When Nb3Si(PO4)6 in No. 146 is calculated with r2SCAN, the bandgap pressure coefficient αP is 31.3 meV/GPa, the calculated change in band gap per unit volumetric strain is -2.19 eV, the calculated volume deformation potential of the minimum direct band gap is -2.07 eV and the inverse volume compressibility is 69.8 GPa.
When PdBr2 (palladium(II) bromide) in No. 15 is calculated with r²SCAN+rVV10, the bandgap pressure coefficient αP is -84.7 meV/GPa, the calculated change in band gap per unit volumetric strain is 1.30 eV, the calculated volume deformation potential of the minimum direct band gap is 0.85 eV and the inverse volume compressibility is 15.4 GPa.
When Mg2NiWO6 in R3 is calculated with r²SCAN+U, the bandgap pressure coefficient αP is -6.5 meV/GPa, the calculated change in band gap per unit volumetric strain is 1.10 eV, the calculated volume deformation potential of the minimum direct band gap is 1.04 eV, the logarithmic volume derivative of the magnetic moment is 0.05 and the inverse volume compressibility is 169 GPa.
We ran r²SCAN+U on Ca2MnO4 (dicalcium manganate) in No. 64 and found that its bandgap pressure coefficient αP is 30.4 meV/GPa, its calculated change in band gap per unit volumetric strain is -4.75 eV, its calculated volume deformation potential of the minimum direct band gap is -4.75 eV, its logarithmic volume derivative of the magnetic moment is 0.44 and its inverse volume compressibility is 156 GPa.
We ran r2SCAN on SrCuF4 in No. 140 and found that its bandgap pressure coefficient αP is 1.1 meV/GPa, its calculated change in band gap per unit volumetric strain is -0.08 eV, its calculated volume deformation potential of the minimum direct band gap is -0.26 eV, its logarithmic volume derivative of the magnetic moment is 0.05 and its inverse volume compressibility is 73.7 GPa.
When Al2S3 in Cmc21 is calculated with r²SCAN+rVV10, the bandgap pressure coefficient αP is -126 meV/GPa, the calculated change in band gap per unit volumetric strain is 4.46 eV and the inverse volume compressibility is 35.3 GPa.
We ran r2SCAN on TaNiGa in No. 216 and found that its bandgap pressure coefficient αP is -1.9 meV/GPa, its calculated change in band gap per unit volumetric strain is 0.35 eV, its calculated volume deformation potential of the minimum direct band gap is 0.35 eV and its inverse volume compressibility is 183 GPa.
When CoFeAlO4 in No. 91 is calculated with r²SCAN+U, the bandgap pressure coefficient αP is -12.8 meV/GPa, the calculated change in band gap per unit volumetric strain is 2.52 eV, the calculated volume deformation potential of the minimum direct band gap is 1.39 eV, the logarithmic volume derivative of the magnetic moment is 0.13 and the inverse volume compressibility is 197 GPa.
When NiFe5O8 in No. 12 is calculated with r²SCAN+U, the bandgap pressure coefficient αP is -10.6 meV/GPa, the calculated change in band gap per unit volumetric strain is 2.05 eV, the calculated volume deformation potential of the minimum direct band gap is 2.01 eV, the logarithmic volume derivative of the magnetic moment is 0.14 and the inverse volume compressibility is 194 GPa.
We ran r2SCAN on KNaThF6 in P-3 and found that its bandgap pressure coefficient αP is 19.2 meV/GPa, its calculated change in band gap per unit volumetric strain is -0.86 eV, its calculated volume deformation potential of the minimum direct band gap is -0.61 eV and its inverse volume compressibility is 45.0 GPa.
We ran r2SCAN on BaSrCu2O4 in No. 123 and found that its bandgap pressure coefficient αP is 1.4 meV/GPa, its calculated change in band gap per unit volumetric strain is -0.16 eV, its calculated volume deformation potential of the minimum direct band gap is -0.96 eV, its logarithmic volume derivative of the magnetic moment is 0.16 and its inverse volume compressibility is 115 GPa.
When magnetoplumbite-type lead hexaaluminate is calculated with r2SCAN, the bandgap pressure coefficient αP is 9.0 meV/GPa, the calculated change in band gap per unit volumetric strain is -1.94 eV, the calculated volume deformation potential of the minimum direct band gap is -2.18 eV and the inverse volume compressibility is 216 GPa.
When InSbS3 in No. 62 is calculated with r²SCAN+rVV10, the bandgap pressure coefficient αP is -71.2 meV/GPa, the calculated change in band gap per unit volumetric strain is 2.39 eV, the calculated volume deformation potential of the minimum direct band gap is 2.82 eV and the inverse volume compressibility is 33.6 GPa.
We ran r2SCAN on Sm3OsO7 in No. 63 (remark: 4f levels left out; 4f moments left out) and found that its bandgap pressure coefficient αP is -15.2 meV/GPa, its calculated change in band gap per unit volumetric strain is 2.17 eV, its calculated volume deformation potential of the minimum direct band gap is 1.96 eV, its logarithmic volume derivative of the magnetic moment is -0.05 and its inverse volume compressibility is 142 GPa.
When Cs3VO2(SO4)2 in No. 13 is calculated with r2SCAN, the bandgap pressure coefficient αP is 36.5 meV/GPa, the calculated change in band gap per unit volumetric strain is -0.66 eV, the calculated volume deformation potential of the minimum direct band gap is -0.65 eV and the inverse volume compressibility is 18.0 GPa.
We ran r²SCAN+rVV10 on TlPrP2S7 in No. 14 (remark: 4f levels left out) and found that its bandgap pressure coefficient αP is -49.2 meV/GPa, its calculated change in band gap per unit volumetric strain is 1.41 eV, its calculated volume deformation potential of the minimum direct band gap is 1.37 eV and its inverse volume compressibility is 28.7 GPa.
We ran r²SCAN+U on V3O5F3 in Cc and found that its bandgap pressure coefficient αP is -28.9 meV/GPa, its calculated change in band gap per unit volumetric strain is 1.59 eV, its calculated volume deformation potential of the minimum direct band gap is 1.29 eV, its logarithmic volume derivative of the magnetic moment is -0.03 and its inverse volume compressibility is 55.0 GPa.
When Ba6Bi2Te3O18 in No. 71 is calculated with r2SCAN, the bandgap pressure coefficient αP is 2.4 meV/GPa, the calculated change in band gap per unit volumetric strain is -0.25 eV and the inverse volume compressibility is 107 GPa.
We ran r²SCAN+rVV10 on tribasic lead sulfate (Pb4O2(SO4)(OH)2) and found that its bandgap pressure coefficient αP is -28.3 meV/GPa, its calculated change in band gap per unit volumetric strain is 0.90 eV, its calculated volume deformation potential of the minimum direct band gap is 0.31 eV and its inverse volume compressibility is 31.9 GPa.
When Cs3FeSe3 in Cmce is calculated with r²SCAN+rVV10, the bandgap pressure coefficient αP is -16.7 meV/GPa, the calculated change in band gap per unit volumetric strain is 0.29 eV, the calculated volume deformation potential of the minimum direct band gap is 0.29 eV, the logarithmic volume derivative of the magnetic moment is 0.13 and the inverse volume compressibility is 17.3 GPa.
We ran r²SCAN+rVV10 on CuH3IO6·H2O in No. 19 and found that its bandgap pressure coefficient αP is -35.4 meV/GPa, its calculated change in band gap per unit volumetric strain is 1.56 eV, its calculated volume deformation potential of the minimum direct band gap is 1.42 eV, its logarithmic volume derivative of the magnetic moment is -0.01 and its inverse volume compressibility is 43.9 GPa.
We ran r2SCAN on K2Sm2IrO7 in No. 167 (remark: 4f levels left out; 4f moments left out) and found that its bandgap pressure coefficient αP is -6.3 meV/GPa, its calculated change in band gap per unit volumetric strain is 0.56 eV, its calculated volume deformation potential of the minimum direct band gap is 0.78 eV, its logarithmic volume derivative of the magnetic moment is 0.12 and its inverse volume compressibility is 88.2 GPa.
We ran r²SCAN+U on CuMoF6 in No. 139 and found that its bandgap pressure coefficient αP is 32.9 meV/GPa, its calculated change in band gap per unit volumetric strain is -2.74 eV, its calculated volume deformation potential of the minimum direct band gap is 1.95 eV, its logarithmic volume derivative of the magnetic moment is 0.02 and its inverse volume compressibility is 83.2 GPa.
We ran r2SCAN on BiMgO3 in No. 14 and found that its bandgap pressure coefficient αP is 15.6 meV/GPa, its calculated change in band gap per unit volumetric strain is -2.17 eV and its inverse volume compressibility is 139 GPa.